[PBE] SmVB3C [#55] (remark: 4f levels left out): calculated k-mesh bandgap (can be wider than the actual bandgap, values under 0.1 eV given as 0) = 0.00 eV
[PBEsol] ordered Ga0.75Al0.25Sb [#8], biaxial ε∥ = +1.2%, (001) plane: a = 14.54 Å, unit-cell parameter b = 4.387 Å, cell length c = 7.447 Å, crystal density = 5.145 g/cm^3, average nearest-neighbor distance = 2.658 Å, shortest Sb–neighbor distance in the first coordination shell = 2.651 Å
[LDA] CuAu-ordered Ga0.5Al0.5As, +2% uniaxial strain parallel to [001]: strain energy per atom = 2.146 meV/atom, stress along the uniaxial loading direction (positive for tension) = 1.617 GPa
[PBE+U] Sr3CrO4F [#140]: a = 6.807 Å, cell length c = 11.86 Å
[PBEsol] LaYO3 [P3m1], +3% uniaxial strain along [11-20]: a = 3.753 Å, cell length c = 5.894 Å, crystal density = 6.223 g/cm^3, average nearest-neighbor distance = 2.292 Å, shortest La–neighbor distance in the first coordination shell = 2.326 Å, distance from La to its farthest first-shell neighbor = 2.620 Å
[WC] TiTaSiGe [#47], biaxial ε∥ = -2%, (010) plane: volume per atom = 15.2 Å³ per atom
[PBEsol] W2CoAl5 [P4/mmm]: density of electronic states g(E) within roughly 0.2 eV on either side of the Fermi level = 0.421 states/eV per atom, spin polarization ratio near the Fermi energy = -55.91 %, largest local magnetic moment (spin contribution) = 1.254 μB
[HSEsol] InGaS2, sheet, -2% biaxial strain in its plane (remark: doubtful): ionization potential (IP) = 6.91 eV